Computed values

Task: estimate the DD-PBE0 on HSE06 geometries result for Hf on Al's site in wurtzite AlN (space group P63mc) (charge -1, spin 1, about Cs symmetry, nucleus: Al with 4 N at 1.87 to 1.91 Å, 5.35 Å from the atom with the most spin, mean of 2 alike) (remark: the ground state is unsure; the isotropic part lacks core polarization).
Answer: isotropic hyperfine parameter a for ²⁷Al 11.6 MHz and ²⁷Al anisotropic hyperfine constant b (A∥ = a + 2b) 0.56 MHz

Task: estimate the PBEsol on HSE06 geometries result for N on O's site next to N on O's site in θ-Al2O3 (space group C2/m) (charge +1, spin 1/2, on the O site with 3 Al at a mean 1.79 Å and the O site with 3 Al at a mean 1.79 Å, about C2h symmetry, nucleus: Al with 4 O at 1.75 to 1.80 Å, 4.56 Å from the atom with the most spin, mean of 4 alike) (remark: this charge is never the stable one; the isotropic part lacks core polarization).
Answer: isotropic hyperfine parameter a for ²⁷Al 1.61 MHz and ²⁷Al anisotropic hyperfine constant b (A∥ = a + 2b) 0.37 MHz